Calculated properties

r2SCAN molecular dynamics gives one impact of a neutral 25 eV Br atom on HfO2(-111) (monoclinic, clean surface) (incident along the normal, aimed at a point 0.1 Å from the highest Hf atom, on a line that passes 1.69 Å from O at the top and 0.10 Å from Hf 0.9 Å below the top, slab at 0 K, at the moment of the greatest force on the projectile) (remark: the total energy wasn't well conserved; one trajectory, not a mean) an E_kin,proj of 1.70 eV.
r2SCAN+rVV10 gives the etch step (*O)2SiF2 + CHF3(g) → (*O)SiF3 + *OCHF2 (CHF3 breaking the Si-O back bond; once the site has reacted with 1 HF) on amorphous SiO2 with 4.1 F per nm² (at the Si that starts bonded to F at 1.56, F at 1.57, O at 1.60 and O at 1.60 Å, whose 1.60 Å bond breaks, 1.45 nm² cell) (remark: this method missed its lab check on barriers; one patch of a glass that a learned potential made; one site of one small amorphous model; the surface is metastable, as it has a lower form) an E_a (from the adsorbed state) of 2.48 eV, a relative TS energy (separated reactants = 0) of 2.07 eV, a reverse activation barrier of 2.50 eV and an overall energy barrier (largest rise from any state to a later one) of 2.48 eV.
transition-state theory on PBEsol predicts that an isolated manganese adatom on the (111) surface of platinum subjected to 3% tensile biaxial strain (remark: not checked against measurements; only a scale, as the barrier is under 3 kT) has a jump rate per path along the easiest diffusion direction at 400 °C of 1.7e+11 s⁻¹.
GGA-PBEsol gives the band of the bend of SiH bonded to three C (mixed with the Si-C stretch of C bonded to four Si; the highest in wavenumber of 3 such; one mode per cell) at the reacting site after the step SiH4(g) → SiH3* + H* (at two bonded surface atoms (bare Si and bare C)) on otherwise H-passivated (11-20) surface of 4H-SiC (1.1 nm² cell) (remark: the product may have lower forms) a harmonic frequency of 867 cm-1.
rev-vdW-DF2 gives chemisorbed H on stepped Rh(211) (the most weakly bound atom of an adsorbed layer of 9.9 H atoms/nm² (7 per cell), with the others left on the surface, most stable site) a height of the hydrogen atom over the uppermost atoms of the pristine surface of 0.03 Å, a r(H–nearest Rh) of 1.84 Å, a nearest-neighbor H–H distance between this atom and the rest of the layer of 2.73 Å and a partial charge on H from Bader analysis of -0.10 e.
DD-PBE0 on HSE06 geometries predicts that a copper-on-boron substitution in zinc-blende BN (charge -1, spin 1/2, about Cs symmetry, nucleus: Cu with 4 N at 1.81 to 1.82 Å, part of the defect and with the most spin) (remark: transition-metal guests' couplings missed their lab check; the orbital term is left out, and may be large) has a ⁶³Cu anisotropic hyperfine constant b (A∥ = a + 2b) of -166 MHz.
r2SCAN+rVV10//rev-vdW-DF2 predicts that HCOOH* dissociation into HCO* and OH* on O-precovered Mo(110) (10.7 O/nm²) (1.12 nm² cell) (remark: the same calculation in rev-vdW-DF2 missed its lab check on clean surfaces' barriers; the layer rearranges into a lower form than its reference; the layer has a lower arrangement that the search missed; the barrier may be far too high, as the path may not begin at the reactant's lowest pose; counts from the reactant's rearranged layer; the top may be too high, as its layer is in a higher form than the reactant's) has a reaction barrier measured from the adsorbed reactant of 0.49 eV.
RPBE on r2SCAN geometries predicts that platinum diffusion via vacancies in orthorhombic iridium silicide (IrSi) [Pnma, No. 62] (on Si's site, paired with a vacancy of Si, axes b < a < c) (remark: not checked against measurements; an upper bound; activation energies built on it missed their lab check) has a diffusion barrier along [010] of 0.72 eV, an upper bound on the 3D migration barrier of 1.79 eV and a highest transition-state energy among the impurity hops, referenced to the ground-state impurity–vacancy complex of 0.18 eV.
PBEsol on HSE06 geometries predicts that a manganese-on-gallium substitution in wurtzite GaN [P6_3mc, No. 186] (charge +1, spin 3/2, about Cs symmetry, nucleus: Ga with 4 N at 1.93 to 2.02 Å, 3.18 Å from the atom with the most spin) (remark: the isotropic part lacks core polarization) has a gallium-69 contact hyperfine constant of 20.3 MHz and an anisotropic part (A∥ − a_iso)/2 of the ⁶⁹Ga hyperfine interaction of 1.30 MHz.
rev-vdW-DF2 predicts that the sublimation Al2(C9H14N2)2(Me)2(s) → Al2(C9H14N2)2(Me)2(g) (C9H14N2 has SMILES CC(C)(C)[N-]Cc1ccc[n-]1) (molecular crystal, space group P21/c, 4 formula units per primitive cell) (remark: this method missed its lab check on differences between like compounds; this functional's sublimation energies depend on the pseudopotentials) has an energy of sublimation in the static-lattice approximation of 143.0 kJ/mol, a sublimation enthalpy at 298 K from the static energy with a −2RT correction of 138.0 kJ/mol, an energy required to separate the crystal into isolated molecules frozen at their crystal geometry of 153.8 kJ/mol and a negative of the intramolecular strain energy in the crystal of -10.9 kJ/mol.
r2SCAN+rVV10//rev-vdW-DF2 predicts that CH2CH2OH adsorbed on Ru(0001) precovered with 1.3 cod per nm² (1.59 nm² cell, cod: 1,5-cyclooctadiene) (remark: the same calculation in rev-vdW-DF2 missed its lab check on clean surfaces; the clean surface's cell may differ in width) has a change in E_ads with respect to the pristine surface (positive = less strongly bound) of 0.27 eV.
r2SCAN on r2SCAN+rVV10 geometries gives a freestanding anatase-phase (I41/amd) TiO2 nanosheet with (101) faces and 6 cation layers (2×1 cell, bare, doped with 2 Y for Ti and 1 O vacancy per 39 Å² cell, dopants in the second cation layer) (remark: the same calculation in r2SCAN+rVV10 missed its lab check) a ΔE_seg of Y from the middle of the slab (favorable if < 0) of -0.201 eV per Y.